Simulation summary

| Crystal | Symmetry | Case | Method | Remark | Surface energy [J/m2] |
|---|---|---|---|---|---|
| HgGa₂Po₄ | I-42m | (101) slab, 11.0 Å film | PBEsol | - | 0.4 |
| Ti4Ta2C5 | C2/m | (110) surface, 8.8 Å film | r²SCAN | - | 3.1 |
| Mg₆InGa₅ | C2/m | (010) slab, 6.4 Å film | HSE06 | doubtful: it includes the strain energy of another functional's geometry | 0.7 |
| Ti₄Nb₄Zn | I4/mmm | (100) slab, 9.4 Å film | r²SCAN | - | 2.2 |
| Li2NbF6 | P-31m | (10-10) surface, 4.3 Å film | PBEsol | - | 0.3 |
| Cs2AgFeCl6 | Fm-3m | (110) surface, 7.1 Å film | r²SCAN | not the ground state | 0.2 |
| Mg4PtSi2 | R-3m | (11-20) surface, 6.6 Å film | r²SCAN | - | 1.0 |
| Ti₅Si | Cmmm | (100) slab, 5.9 Å film | HSE06 | doubtful: it includes the strain energy of another functional's geometry | 1.8 |
| Sc5CN4 | I4/m | (001) surface, 9.0 Å film | MACE-MPA-0 (machine-learned potential) | - | 1.3 |
| CuAl₅ | P4/mmm | (101) slab, 8.2 Å film | PBEsol | - | 1.2 |
| Zn₃S₂Se | P3m1 | (11-20) slab, 3.9 Å film | r²SCAN | - | 0.4 |
| Mg₂Cd₃S₅ | Imm2 | (100) slab, 8.1 Å film | r²SCAN | - | 0.5 |
| Ti2Nb5Mo | I4/mmm | (100) surface, 11.4 Å film | SOGGA | doubtful: it includes the strain energy of another functional's geometry | 2.4 |
| Fe₂Sb₃ | R-3c | (10-11) slab, 7.8 Å film | AM05 | doubtful: it includes the strain energy of another functional's geometry | 1.3 |
| Pt₅Ni₄ | C2/m | (100) slab, 8.0 Å film | r²SCAN | - | 2.0 |
| NiAu₂Sb₆ | P-31m | (11-20) slab, 13.6 Å film | vdW-DF2 | doubtful: it includes the strain energy of another functional's geometry | 0.3 |
| Sc₅AsTe₅ | C2/m | (100) slab, 6.0 Å film | r2SCAN+SOC | doubtful: it includes the strain energy of another functional's geometry | 1.0 |
| Nb₄AuSiC₂ | P-6m2 | (11-20) slab, 7.9 Å film | PBEsol | - | 2.6 |
| La₄N₂O | R-3m | (11-20) slab, 3.6 Å film | vdW-DF-cx | doubtful: it includes the strain energy of another functional's geometry | 1.1 |
| Ti₂Ga | Cmcm | (001) slab, 9.1 Å film | mBEEF | doubtful: it includes the strain energy of another functional's geometry | 1.9 |
| TiPdSi | P-62m | (10-10) surface, 3.7 Å film | r2SCAN+SOC | - | 2.1 |
| Ti₂InN MAX phase | - | (10-10) slab, 5.3 Å film | HSE06 | doubtful: it includes the strain energy of another functional's geometry | 2.1 |
| Zr2TiRh3 | Immm | (001) surface, 7.3 Å film | r2SCAN+SOC | doubtful: it includes the strain energy of another functional's geometry | 1.6 |
| Ti₅In₂Bi | I4/mmm | (100) slab, 6.3 Å film | HISS | doubtful: it includes the strain energy of another functional's geometry | 1.6 |
| InBiO₄ | Cmmm | (010) slab, 10.6 Å film | r2SCAN+D3(BJ)-ATM | - | 0.8 |
| ScZn₂Ga₂ | I4/mmm | (100) slab, 7.8 Å film | r²SCAN | - | 1.4 |
| BaAg₂HfSe₄ | I222 | (001) slab, 12.8 Å film | r²SCAN | - | 0.3 |
| Hg (mercury) | P6₃/mmc | (10-11) slab, 10.0 Å film | HISS | doubtful: it includes the strain energy of another functional's geometry | 0.2 |
| Na₄SnSe₄ | P-42₁c | (001) slab, 10.9 Å film | HSE06 | doubtful: it includes the strain energy of another functional's geometry | 0.3 |
| Ti2PtAl3 | P63/mmc | (10-10) surface, 4.5 Å film | EAM (force field) | - | 1.1 |
| Ag₂CuInS₄ | I-4 | (100) slab, 8.4 Å film | PBEsol | - | 0.4 |
| Ti₄CP₂N | P-3m1 | (11-20) slab, 4.7 Å film | HSEsol | doubtful: it includes the strain energy of another functional's geometry | 2.5 |